Simulation summary

Q: What does HSE12s give for a Mn_Ti center in corundum-type titanium(III) oxide (R-3c) (1 in 16) (remark: doubtful: the run may have ended in a false, metastable or unconverged electronic or spin state)?
A: The net spin moment of the cell is 3 μB.

Q: What does GGA-PBEsol give for vanadium replacing Zn in ordered Hg0.75Zn0.25Te (R3m) (1 in 4)?
A: The net spin moment of the cell is 2.926 μB and the largest spin moment on one atom is 2.414 μB.

Q: What does r²SCAN+D3(BJ) give for a neutral Ti vacancy in ZrTiSnS6 (P3m1) (36-atom cell) (remark: doubtful: the moment doesn't fit the electron count, so bands are partly filled on this k-mesh)?
A: The net spin moment of the cell is 0.667 μB and the largest spin moment on one atom is 0.125 μB.

Q: What does LDA+U give for a Cu_Pb center in Pb3Ga3Ge2SbO14 (P321) (1 in 6)?
A: The net spin moment of the cell is 1 μB and the largest spin moment on one atom is 0.702 μB.

Task: estimate the r²SCAN result for a V_Zn⁰ center (site 1 of 5) in MgZn5SSe5 (Pm) (24-atom cell) (remark: doubtful: the moment doesn't fit the electron count, so bands are partly filled on this k-mesh).
Answer: net spin moment of the cell 0.804 μB and largest spin moment on one atom 0.124 μB

Q: What does GGA-PBEsol give for a V_P⁰ center in Rb2AsP2 (Fmmm) (30-atom cell)?
A: The net spin moment of the cell is 1 μB and the largest spin moment on one atom is 0.138 μB.

Task: estimate the PBEsol+D3(BJ) result for Bi substituting for Sn in Mg2SnSiP4 (I-4) (1 in 8) (remark: doubtful: the moment doesn't fit the electron count, so bands are partly filled on this k-mesh).
Answer: net spin moment of the cell 0.745 μB and largest spin moment on one atom 0.124 μB

Q: What does HSEsol give for a Cu_i⁰ center in BaAg2IrF8 (P2/m) (36-atom cell)?
A: The net spin moment of the cell is 2 μB and the largest spin moment on one atom is 0.582 μB.